Within r2SCAN, GaZnHfMg (Pmmm) (keeping the MgTiZnGa lattice) is found to have a mean NN distance of 2.769 Å and a mean distance d_avg of the 12 nearest atoms from the Hf site of 2.832 Å. AlGa3N2P2 (P3m1) (on the lattice of AlGa3N2As2) was studied in r2SCAN, where its mean NN distance equals 2.119 Å and its mean distance d_avg of the 4 nearest atoms from the P site equals 2.329 Å. CuLi5O4 (C2/m) (-1.5% (100) biaxial strain, out-of-plane dimension fixed) was studied in HSE06, where its mean NN distance equals 1.869 Å, its distance from oxygen to the closest atom in its first coordination shell equals 1.830 Å and its d_max from O to its first coordination shell equals 1.946 Å. AgCu2 (Cmcm) (keeping the Cu2In lattice) was studied in r2SCAN, where its mean NN distance equals 2.606 Å and its mean distance d_avg of the 14 nearest atoms from the Ag site equals 2.937 Å. ordered NbGe0.5Sn0.5 (R-3m) (keeping the Pb2GeSn lattice) was studied in PBEsol, where its mean NN distance equals 2.558 Å and its mean distance d_avg of the 4 nearest atoms from the Nb site equals 2.674 Å. VWS3Se (P3m1) (on the lattice of TaWS3Se) was studied in r2SCAN+D3(BJ), where its mean NN distance equals 2.418 Å and its mean distance d_avg of the 6 nearest atoms from the V site equals 2.429 Å. Within r2SCAN, Cs2ZrBr5I (I4mm) (+1.6% biaxial strain in the (100) plane, other dimensions held) is found to have a mean NN distance of 2.959 Å, a distance from iodine to the closest atom in its first coordination shell of 2.906 Å and a d_max from I to its first coordination shell of 2.906 Å. AlCsSbH (R3m) (keeping the RbAlSbH lattice) was studied in r2SCAN, where its mean NN distance equals 2.209 Å and its mean distance d_avg of the 3 nearest atoms from the Cs site equals 2.877 Å. Within r2SCAN, Sn2InAg (P4/mmm) (+6.75% shear, axes [100] and [001]) is found to have a mean NN distance of 3.079 Å, a distance from silver to the closest atom in its first coordination shell of 3.004 Å and a d_max from Ag to its first coordination shell of 3.305 Å. Within r2SCAN, Sn4Se3Te (R-3m) (on the lattice of Pb4Se3Te) is found to have a mean NN distance of 3.115 Å and a mean distance d_avg of the 6 nearest atoms from the Sn site of 3.134 Å. Within r2SCAN, Ga9Mo2Ti (Fmmm) (keeping the TiMo2Al9 lattice) is found to have a mean NN distance of 2.662 Å and a mean distance d_avg of the 12 nearest atoms from the Ga site of 2.777 Å. V2HfSnS8 (P2/m) (keeping the SnHfNb2S8 lattice) was studied in rVV10, where its mean NN distance equals 2.464 Å and its mean distance d_avg of the 6 nearest atoms from the V site equals 2.444 Å. TlO (I4/mmm) (keeping the InO lattice) was studied in r2SCAN, where its mean NN distance equals 2.232 Å and its mean distance d_avg of the 4 nearest atoms from the Tl site equals 2.232 Å. In2Br4ICl (Cm) (keeping the Sc2Br4ICl lattice) was studied in HSE06+D3, where its mean NN distance equals 2.658 Å and its mean distance d_avg of the 6 nearest atoms from the In site equals 2.696 Å. Au3RbSi (R3m) (+1.5% (11-20) biaxial strain, out-of-plane dimension fixed) was studied in HSE06, where its mean NN distance equals 2.660 Å, its distance from silicon to the closest atom in its first coordination shell equals 2.461 Å and its d_max from Si to its first coordination shell equals 2.667 Å. Within r2SCAN, ZrAl2O5 (Cmcm) (+1% (001) biaxial strain, out-of-plane dimension fixed) is found to have a mean NN distance of 1.897 Å, a distance from oxygen to the closest atom in its first coordination shell of 1.829 Å and a d_max from O to its first coordination shell of 2.253 Å. GaTiZr2 (P4/mmm) (keeping the Zr2TiSn lattice) was studied in r2SCAN, where its mean NN distance equals 3.058 Å and its mean distance d_avg of the 12 nearest atoms from the Ga site equals 3.089 Å. Within PBEsol, BaCsCl3 (P4/mbm) (keeping the CsSrCl3 lattice) is found to have a mean NN distance of 2.974 Å and a mean distance d_avg of the 6 nearest atoms from the Ba site of 2.892 Å. CsNbO3 (P4mm) (on the lattice of TlNbO3) was studied in HSE06, where its mean NN distance equals 2.072 Å and its mean distance d_avg of the 8 nearest atoms from the Cs site equals 2.972 Å. Within PBEsol, Au2SiS3 (Cc) (on the lattice of Au2GeS3) is found to have a mean NN distance of 2.214 Å and a mean distance d_avg of the 4 nearest atoms from the Si site of 2.194 Å. Within r2SCAN, AgScSeTe (R-3m) (keeping the YAgSeTe lattice) is found to have a mean NN distance of 2.819 Å and a mean distance d_avg of the 7 nearest atoms from the Sc site of 3.014 Å. RuGe2 (C2/m) (uniaxial ε_[100] = +1%, ε⊥ = 0) was studied in r2SCAN, where its mean NN distance equals 2.502 Å, its distance from germanium to the closest atom in its first coordination shell equals 2.429 Å and its d_max from Ge to its first coordination shell equals 3.354 Å. PbCo2Fe (Fm-3m) (keeping the FeCo2Ge lattice) was studied in r2SCAN, where its mean NN distance equals 2.469 Å and its mean distance d_avg of the 8 nearest atoms from the Pb site equals 2.469 Å. Within r2SCAN, Ta3NbW2Ag2 (Pmm2) (on the lattice of Ta3NbW2Ru2) is found to have a mean NN distance of 2.733 Å and a mean distance d_avg of the 8 nearest atoms from the Ag site of 2.828 Å. Within r2SCAN, potassium niobate (KNbO3) (Amm2) (+3.38% shear, axes [001] and [100]) is found to have a mean NN distance of 2.058 Å, a distance from niobium to the closest atom in its first coordination shell of 1.875 Å and a d_max from Nb to its first coordination shell of 2.187 Å. TiSc2N3 (P-3m1) (keeping the Sc2HfN3 lattice) was studied in r2SCAN, where its mean NN distance equals 2.235 Å and its mean distance d_avg of the 6 nearest atoms from the Ti site equals 2.202 Å. CaCd5 (P6/mmm) (on the lattice of CaAu5) was studied in r2SCAN, where its mean NN distance equals 2.857 Å and its mean distance between the Cd site and its first-shell neighbors equals 2.809 Å. Within r2SCAN, HfZr3Hg2 (P4mm) (on the lattice of HfZr3Pt2) is found to have a mean NN distance of 2.930 Å and a mean distance d_avg of the 8 nearest atoms from the Hg site of 2.933 Å. Within HSE06, NiMgO2 (I41/amd) (+2% (001) biaxial strain, out-of-plane dimension fixed) (remark: not the ground state) is found to have a mean NN distance of 2.091 Å, a distance from nickel to the closest atom in its first coordination shell of 2.093 Å and a d_max from Ni to its first coordination shell of 2.139 Å. Within r2SCAN, CaF2-type cobalt disilicide (uniaxial ε_[111] = -3%, ε⊥ = 0) is found to have a mean NN distance of 2.260 Å, a distance from silicon to the closest atom in its first coordination shell of 2.260 Å and a d_max from Si to its first coordination shell of 2.285 Å. Within r2SCAN, rock-salt indium monoselenide (Fm-3m) (uniaxial ε_[001] = +3%, ε⊥ = 0) is found to have a mean NN distance of 2.931 Å, a distance from indium to the closest atom in its first coordination shell of 2.931 Å and a d_max from In to its first coordination shell of 3.019 Å. Within HSE06, TaScBa2O6 (I4/mmm) (keeping the Ba2YTaO6 lattice) is found to have a mean NN distance of 2.233 Å and a mean distance d_avg of the 6 nearest atoms from the Sc site of 2.190 Å.